First-principles data

CaSrZnN2 (I4mm)
functional: PET-OMat-S (machine-learned potential)
bulk modulus: 71 GPa

tetragonal In2Mg6La (No. 123), on the lattice of SrMg6In2
functional: DFT-HSE06
density of states within about 0.2 eV of the Fermi energy: 0.346 states/eV per atom

PtAu5 (Cmmm), -3.6% biaxial strain in the (100) plane
functional: DFT-r2SCAN
lattice parameter a: 4.400 Å
lattice parameter b: 11.64 Å
cell parameter along the c axis: 3.927 Å
crystal density: 19.48 g/cm3
mean nearest-neighbour distance: 2.751 Å
minimum distance from Au to its nearest neighbors: 2.746 Å

PH4Br (P4/nmm)
functional: HSE06+D3
lowest zone-centre optic mode frequency (negative when imaginary): 62.61 cm^-1

orthorhombic NbAlO4 (No. 65)
functional: MACE-MPA-0 (machine-learned potential)
average volume per atom: 10.7 Å3/atom

trigonal TiLi2N2 (No. 164), +2.4% uniaxial strain along [1-100]
functional: DFT-r2SCAN
strain energy E_s: 5.398 meV per atom
σ (uniaxial, tension positive): 8.092 GPa

InAl4AsSb4 (R3m)
functional: PET-OMAD-S (machine-learned potential)
VRH shear modulus G: 27.72 GPa
aggregate Young's modulus Y (VRH): 70.12 GPa
elastic tensor component C11: 92.23 GPa
elastic tensor component C12: 30.83 GPa
elastic tensor component C13: 25.89 GPa
elastic tensor component C33: 97.94 GPa

cubic Ti7Ge (No. 200)
functional: r²SCAN+SOC
average volume per atom: 16.7 Å3/atom